First-principles data

formula  space group  theory  photon energy hν at the 1 per micron onset of direct absorption [eV]  theoretical absorption onset relative to the band gap [eV]  photon energy hν at the 10 per micron onset of direct absorption [eV]  589 nm absorption coefficient due to k-conserving transitions [per μm]  η_max of an ideal 0.5 μm thick solar cell (direct transitions only) [%]
CdLiNa2Cl5  Cmc2_1, No. 36  r²SCAN shifted to the HSE06 gap  5.49  0.35  5.91  0.00  0.0
TlSbBr4  C2/c, No. 15  r²SCAN+rVV10 shifted to the HSE06 gap  3.37  0.44  3.60  0.00  1.9
C10H15CaNO9P2  P-1  r²SCAN+rVV10 shifted to the HSE06 gap  4.80  0.19  5.04  0.00  0.0
monoclinic GeO2  P21/c  r²SCAN shifted to the HSE06 gap  4.18  0.11  6.09  0.00  0.0
MgZnSi2O6  C2/c  r²SCAN shifted to the HSE06 gap  6.48  0.48  7.58  0.00  0.0
Ba2SrAs2O8  R-3m, No. 166  r²SCAN shifted to the HSE06 gap  6.61  0.35  7.15  0.00  0.0
C4H6N4O4  P-1  r²SCAN+rVV10 shifted to the HSE06 gap  4.18  0.03  4.22  0.00  0.0
Eu7Cl2F12  P-6, No. 174  r²SCAN shifted to the HSE06 gap  3.36  0.37  4.40  0.00  2.1
alpha-GaLi5O4  -  r²SCAN shifted to the HSE06 gap  5.69  0.00  6.11  0.00  0.0
ZnPt(NH3)4(C2O4)2·4H2O  Immm  r²SCAN+rVV10 shifted to the HSE06 gap  4.96  0.25  6.60  0.00  0.0
TiRb2O3  Cmcm, No. 63  r²SCAN shifted to the HSE06 gap  5.26  0.02  5.45  0.00  0.0
AcNO5H2  P2_1, No. 4  r²SCAN+rVV10 shifted to the HSE06 gap  5.29  0.14  5.94  0.00  0.0
Rb3CeF7  Cm  r²SCAN shifted to the HSE06 gap  5.18  0.00  5.33  0.00  0.0
C22H20N6O10Zn  P-1, No. 2  r²SCAN+rVV10 shifted to the HSE06 gap  3.31  0.42  3.33  0.00  1.9
YSiSe3  P2_1/c, No. 14  r²SCAN shifted to the HSE06 gap  2.87  0.15  3.32  0.00  5.7
NiCo2Ti3P6O24  R3, No. 146  r²SCAN+U shifted to the HSE06 gap  3.78  0.19  4.22  0.00  0.4
AlCuCsF6  Pnma, No. 62  r²SCAN shifted to the HSE06 gap  4.67  0.09  6.23  0.00  0.0
NbBi3O7  P-1, No. 2  r²SCAN shifted to the HSE06 gap  3.81  0.30  4.07  0.00  0.2
SrLi2SiSe4  I-42m, No. 121  r²SCAN shifted to the HSE06 gap  4.00  1.16  4.51  0.00  0.5
CaCuF5  C2/c  r²SCAN shifted to the HSE06 gap  3.60  0.01  4.20  0.00  0.9
TcNa2Br6  P2_1/c, No. 14  r²SCAN+rVV10 shifted to the HSE06 gap  2.86  0.14  2.98  0.00  6.1
SnF4  Ccce  r²SCAN+rVV10 shifted to the HSE06 gap  5.59  0.07  6.12  0.00  0.0
NbBaRbS4  P2_1/m, No. 11  r²SCAN+rVV10 shifted to the HSE06 gap  3.44  0.27  3.58  0.00  1.5
Ti2CuO5  C2/c, No. 15  r²SCAN shifted to the HSE06 gap  3.56  0.08  4.09  0.00  1.0